Computed values

- V2CrB6 in No. 191: r2SCAN net magnetization 0.15 μ_B/atom
- Ti5Cu3Ga2 in No. 156: rev-vdW-DF2 net magnetization 0.04 μ_B/atom
- Mg2Sc2Co in I4/mmm: BEEF-vdW net magnetization 0.13 μ_B/atom
- WPt2Co in Cmcm: AM05 net magnetization 0.09 μ_B/atom
- PdCo3 in No. 194, 120° spin configuration: LDA net magnetization 0.00 μ_B/atom
- Zr2TiCrS8 in No. 164: PBEsol+SOC net magnetization 0.18 μ_B/atom
- LaCo12 in No. 139: HSE06 net magnetization 1.62 μ_B/atom
- U2NiZnSn2 in P-6m2, +3% biaxial strain in the (0001) plane: PBEsol net magnetization 0.89 μ_B/atom